DFT results

We ran vdW-DF2 on CoFe$_{3}$PdPt (space group P2/m, no. 10) (2 + 2 superlattice) and found that its density of states within about 0.4 eV of the Fermi level is 0.826 states/eV per atom, its spin polarisation near the Fermi level is -30.03 % and its largest spin moment on one atom is 2.755 μB.

When Hf4InGa (space group C2/m) is calculated with r2SCAN, the density of states within about 0.4 eV of the Fermi level is 0.423 states/eV per atom.

We ran r²SCAN+D3(BJ) on ordered Hf$_{0.25}$Zr$_{0.25}$Ti$_{0.5}$Te$_{2}$ (space group P2/m, no. 10) (2 + 2 superlattice) and found that its density of states within about 0.4 eV of the Fermi level is 0.383 states/eV per atom.

When TiRhNi4 (space group F-43m) is calculated with r2SCAN, the density of states within about 0.4 eV of the Fermi level is 1.264 states/eV per atom, the shear modulus (Hill average) is 108.5 GPa, the Young's modulus (Hill average) is 281.1 GPa, the elastic constant C11 is 366.2 GPa, the elastic constant C12 is 160.2 GPa and the elastic constant C44 is 112.3 GPa.

When CMoNTi (space group P$\bar{3}$m1, no. 164) is calculated with PBEsol, the density of states within about 0.4 eV of the Fermi level is 0.618 states/eV per atom, the spin polarisation near the Fermi level is 6.20 % and the largest spin moment on one atom is 0.455 μB.

We ran HISS on ordered NdCd$_{0.5}$Hg$_{0.5}$ (space group P4/mmm, no. 123) (1 + 1 superlattice) (remark: doubtful: the cells may be in different spin or electronic states, so their differences needn't come from the stated change) and found that its density of states within about 0.4 eV of the Fermi level is 0.638 states/eV per atom, its spin polarisation near the Fermi level is 16.49 % and its largest spin moment on one atom is 3.322 μB.

We ran vdW-DF-cx on In4AlBP2Bi4 (space group C222) (1 + 1 superlattice) and found that its density of states within about 0.4 eV of the Fermi level is 0.126 states/eV per atom.

We ran r2SCAN on Zr2CuP2 (space group P63/mmc) and found that its density of states within about 0.4 eV of the Fermi level is 0.437 states/eV per atom.